At the GGA-PBEsol level, Rb2ZnCrF6 [P4/mmm] (remark: the magnetic order is undecided) shows a magnetic moment of 0.4 μB per atom.
At the r2SCAN+rVV10 level, Ag3TaS4 [P-43m] shows a magnetic moment of 0.0 μB per atom.
At the r2SCAN meta-GGA level, F6InNb [R-3, No. 148] shows a magnetic moment of 0.0 μB per atom.
According to HSE06 hybrid DFT, tetragonal lithium metaborate has a magnetic moment of 0.0 μB per atom.
According to r2SCAN meta-GGA, NPbSm3 [Pm-3m, No. 221] (remark: 4f moments left out) has a magnetic moment of 0.0 μB per atom.
According to r2SCAN meta-GGA, LaPdSn [Pnma, No. 62] has a magnetic moment of 0.0 μB per atom.
According to r2SCAN meta-GGA, K3SiTe3 [C2/m, No. 12] has a magnetic moment of 0.0 μB per atom.
At the r2SCAN meta-GGA level, C6FeN6Zn2 [P-31m, No. 162] shows a magnetic moment of 0.0 μB per atom.
According to r2SCAN meta-GGA, HfTaW4 [F-43m, No. 216] has a magnetic moment of 0.0 μB per atom.
According to r2SCAN+rVV10, CsLuS2 [P63/mmc] has a magnetic moment of 0.0 μB per atom.
According to r2SCAN meta-GGA, Co3Sb2Zr2 [P-4m2, No. 115] has a magnetic moment of 0.4 μB per atom.
At the r2SCAN meta-GGA level, NbNiPt [Imm2, No. 44] shows a magnetic moment of 0.0 μB per atom.
At the r2SCAN+rVV10 level, Ba3PbS4 [Pmmm] shows a magnetic moment of 0.0 μB per atom.
At the r2SCAN meta-GGA level, BaCs2O4 [Ibam, No. 72] shows a magnetic moment of 0.0 μB per atom.
According to r2SCAN+rVV10, Cl6Mo2Se6W3 [P31m, No. 157] has a magnetic moment of 0.0 μB per atom.
According to r2SCAN+rVV10, AuCuLa2Se4 [P2/c, No. 13] has a magnetic moment of 0.0 μB per atom.